Compound & Case & Functional & Remark & Binding energy E$_b$ of the hafnium 4f7/2 level with respect to the vacuum level of the surface without adsorbates (calibrated to one measured line) [eV] \\
\hline
hydroxylated monoclinic HfO2(-111), with 2.3 terminal OH and 2.3 bridging OH per nm² & surface Hf atom (bonded to 6 O, and to O of the adsorbate; 1.6 Å below the adsorbate-free surface's top heavy atom) beside the adsorbed product of the step O-AlMeCl* + H2O → O-AlCl(OH)* + CH4 (earlier: AlMe2Cl monomer binds at O-H and loses Me as CH4), coverage 0.76 per nm² & PBEsol ΔSCF on r2SCAN+rVV10 geometries & its lab check passed, but had no case like this; its calibration, in a metal, may not carry over; the product may have lower forms; less sure for a transition metal in a compound & 21.18 \\